First-principles data

a free-standing (100) film of 8 cation layers cut from antipolar orthorhombic (Pbca) HfO2, indexed on a 10.0 × 5.2 × 5.0 Å cell, bare / LDA on r²SCAN+rVV10 geometries (remark: not checked against measurements) / γ$_{surf}$ (mean of both faces): 2.2 J/m² / energy above the bulk monoclinic (P21/c) polymorph: 474.0 meV per cation / parent-crystal ΔE vs. bulk monoclinic (P21/c): 28.9 meV per cation / magnitude of the vacuum potential step across the slab: 0.00 eV
antipolar Pbca ZrO$_2$ (001) slab in vacuum (6 cation layers), -1.5% biaxially strained bare slab, indexed to a 10.1 × 5.3 × 5.1 Å cell / one-shot HSE06 on r²SCAN+rVV10 orbitals and geometries (remark: not checked against measurements) / γ$_{surf}$ (mean of both faces, relative to the equally strained crystal): 1.7 J/m² / energy relative to the unstrained bulk monoclinic (P21/c) phase: 524.3 meV per cation / bulk energy difference ΔE (equally strained parent crystal minus unstrained monoclinic P21/c): 72.3 meV per cation
a free-standing (101) film of 5 cation layers cut from tetragonal (P42/nmc) Hf0.5Zr0.5O2, indexed on a 3.6 × 3.6 × 5.2 Å cell, Hf and Zr in alternate planes, 1×2 cell, bare / LDA on r²SCAN+rVV10 geometries (remark: not checked against measurements) / γ$_{surf}$ (mean of both faces): 1.4 J/m² / energy above the bulk monoclinic (P21/c) polymorph: 485.8 meV per cation / parent-crystal ΔE vs. bulk monoclinic (P21/c): 84.7 meV per cation / magnitude of the vacuum potential step across the slab: 0.02 eV